{"formula": "Al5N6Y", "sg": "P4/mmm", "xc": "r2SCAN", "hole effective mass (harmonic mean over directions) [m_0]": 0.308}
{"formula": "Ca3O5Zn2", "sg": "R-3m", "xc": "PBE", "hole effective mass (harmonic mean over directions) [m_0]": 0.918}